DFT results

In the lab, UO2(OH)2 (β, Pbca) shows a refractive index of 1.78 (at 589 nm, greatest principal value). Calculations on α-uranyl hydroxide with r²SCAN and r²SCAN+rVV10 yield an optical permittivity ε_opt of 3.91, an ionic contribution to the dielectric constant of 5.50, a refractive index n of 1.98, a linear birefringence of 0.146, a below-bandgap Fresnel reflectance of 0.108 and an α_el of 8.65 Å³ per formula unit.
Calculations on ZnGeAs2 (space group P-4m2) (at 600 K) with r2SCAN yield a lattice component of thermal conductivity (κ_l) of 12 W/(m·K), a lattice contribution to thermal conductivity in the isotopically pure limit of 12 W/(m·K), a lattice contribution to the thermal conductivity with 100 nm grains of 6.2 W/(m·K), a lattice thermal diffusivity of 6.4 mm²/s, a volumetric heat capacity at constant volume of 1.81 MJ/(m³ K) and a heat-capacity-weighted anharmonic phonon linewidth as a percentage of frequency of 1.7.